- Li2SrSnTeSe3 (Cm, #8): DFT (PBEsol) direction-averaged hole mass m_h (harmonic mean) 0.570 m_0, Hill-averaged shear modulus G_H 14.91 GPa, E_Hill 38.48 GPa, max. Γ phonon freq. (computed cell) 345.7 1/cm, ΔH_mix relative to Li2SrSnSe4 (I-42m) and Li2SrSnTe4 (I-42m) 8.749 meV per atom, Poisson's ratio (Hill) 0.290
- Ba2PdCuAl6 (R-3m): r2SCAN meta-GGA volume per atom 22.8 A^3/atom
- MgIn2GeO6 (R-3, #148): SevenNet-l3i5 (machine-learned potential) ΔE_f -1.77 eV per atom
- Si3CSn2 (Imm2, #44), -1.5% biaxial strain in the (100) plane: r2SCAN meta-GGA average DOS within approximately ±0.2 eV of the Fermi level 0.098 states/eV per atom, strain energy E_s 5.443 meV per atom, ⟨σ_∥⟩ (tension positive) -2.976 GPa
- NaK2Br3 (I4/mmm, #139): DD-r²SCANH computed VBM–CBM gap 7.37 eV
- KMgSbCl6 (P312, #149): DFT-LDA CBM effective mass 1.46 m_0
- Ca3MnCuO5 (Imm2, #44): HSE06 hybrid DFT volume per atom 12.3 A^3/atom
- MnC4 (Pnnm), on the lattice of MnB4: PBEsol+DMFT largest persistent d-electron local moment in the paramagnet 1.138 μ_B, largest instantaneous d-shell magnetic moment 2.079 μ_B, mass enhancement factor 3.054